Simulation summary

Crystal	System	Theory	Remark	Quadrupole coupling C_Q of ¹⁷O [MHz]	Field-gradient asymmetry η
reduced-density amorphous InGaZnO<sub>4</sub> (ρ = 5.53 g cm⁻³)	O atom (bonded to 2 In, 1 Ga and 1 Zn; 3.22 Å from the defect) at an O vacancy (charge 0; the missing O was bonded to 1 In, 1 Ga and 1 Zn; nearest metals Zn at 2.2 Å, In at 2.2 Å, Ga at 2.6 Å, Zn at 3.2 Å and Zn at 3.3 Å)	DFT (r2SCAN)	such values missed their lab check; a learned potential made the glass; it may ionize in a larger cell	-2.98	0.71